First-principles data

Calculations on N on As's site next to S on As's site in zinc-blende GaAs in F-43m (charge 0, spin 1/2, about Cs symmetry, nucleus: As with 4 Ga at 2.44 to 2.55 Å, 2.55 Å from the atom with the most spin, mean of 2 alike) with HSE06 hybrid DFT (remark: this charge is never the stable one; probably depends on the cell's size; the isotropic part lacks core polarization; in a test radical the isotropic part was over 25% off the all-electron value) yield a principal ⁷⁵As hyperfine value (smallest in size) of 160 MHz, a principal ⁷⁵As hyperfine value (middle in size) of 162 MHz and a principal ⁷⁵As hyperfine value (largest in size) of 203 MHz.
Calculations on bismuth substituting for carbon (Bi_C) in orthorhombic Si₂CN₄ in Aea2 with DD-RSH-CAM (remark: spin-orbit coupling matters here, and is left out; a charge may not be stable; the carriers may be the host's own; this method missed its lab check) yield a transition level above valence band (-1/-2) of 5.85 eV, a transition level below conduction band (-1/-2) of 1.61 eV, a transition level above valence band (-2/-3) of 6.02 eV and a transition level below conduction band (-2/-3) of 1.44 eV.